Simulation summary

| Compound | Symmetry | Theory | Remark | Result |
|---|---|---|---|---|
| IrRuSrSi2 | I-4m2 | MACE-MPA-0 (machine-learned potential) | - | C44 65.52 GPa; VRH Poisson's ratio 0.195; polycrystalline longitudinal sound velocity 4.796 km/s; transverse elastic wave velocity in the polycrystal 2.953 km/s; Debye temperature derived from elastic moduli 366.9 K |
| BaV2CoO8 | P-3 | PBEsol | doubtful | C44 41.93 GPa; VRH Poisson's ratio 0.139; polycrystalline longitudinal sound velocity 4.287 km/s; transverse elastic wave velocity in the polycrystal 2.776 km/s; Debye temperature derived from elastic moduli 380.3 K |
| Ni3PdPt4Bi8 | P-3m1 | PET-OMat-S (machine-learned potential) | - | C44 31.41 GPa; highest phonon frequency at q = 0 for the cell used in the calculation 201.4 cm-1; mixing energy relative to NiPtBi2 and PdPtBi2 in the P-3m1 structure 7.447 meV/atom; VRH Poisson's ratio 0.364; polycrystalline longitudinal sound velocity 3.192 km/s; transverse elastic wave velocity in the polycrystal 1.477 km/s |
| V4AgTe8 | F-43m | PBEsol | - | C44 17.37 GPa; largest atomic spin magnetic moment 1.580 Bohr magnetons; VRH Poisson's ratio 0.355; polycrystalline longitudinal sound velocity 3.370 km/s; transverse elastic wave velocity in the polycrystal 1.599 km/s; Debye temperature derived from elastic moduli 183.6 K |
| Sr3PtGa3Ge2 | P-62m | PBEsol | - | C44 52.95 GPa; VRH Poisson's ratio 0.260; polycrystalline longitudinal sound velocity 3.913 km/s; transverse elastic wave velocity in the polycrystal 2.229 km/s; Debye temperature derived from elastic moduli 262.8 K |
| Ca3Pd2 | P4/mbm | MACE-MPA-0 (machine-learned potential) | - | C44 26.34 GPa; VRH Poisson's ratio 0.294; polycrystalline longitudinal sound velocity 4.060 km/s; transverse elastic wave velocity in the polycrystal 2.194 km/s; Debye temperature derived from elastic moduli 246.8 K |
| NiSr3 | P6322 | r2SCAN | - | C44 10.81 GPa; VRH Poisson's ratio 0.245; polycrystalline longitudinal sound velocity 3.213 km/s; transverse elastic wave velocity in the polycrystal 1.867 km/s; Debye temperature derived from elastic moduli 178.7 K |
| ordered CaSe0.8Te0.2 | I4/m | PET-MAD-S 1.6 (machine-learned potential) | - | C44 27.40 GPa; VRH Poisson's ratio 0.222; polycrystalline longitudinal sound velocity 4.869 km/s; transverse elastic wave velocity in the polycrystal 2.910 km/s; Debye temperature derived from elastic moduli 317.7 K |